{"compound": "H/Si(001)-(2×1)", "system": "band of the scissor of GeH2 bonded to two Si (one mode per cell) at the reacting site before the step H* + H* → H2(g) (with both atoms from the first of two neighbouring top atoms that aren't dimerised (SiH-H and GeH-H); each site atom also has an outer H), 2.4 nm² surface cell", "method": "r²SCAN+rVV10", "remark": "not checked against measurements; this method's intensities are noisy on Si and Ge, and weak ones by twofold or more", "infrared band strength per cell for out-of-plane polarisation [km/mol]": 4.7}
{"compound": "α-cristobalite SiO2(101) surface with 4.9 single silanol groups per nm²", "system": "band of the bend of CH bonded to two C and Ru (mixed with the C-C stretch of CH bonded to two C and Ru; the highest in wavenumber of 5 such; 2 modes per cell) at the reacting site after the step O-H* + RuCp2 → O-Ru(C5H5)* + CpH, 1.6 nm² surface cell", "method": "GGA-PBEsol", "remark": "not checked against measurements; the product may have lower forms", "infrared band strength per cell for out-of-plane polarisation [km/mol]": 0.7}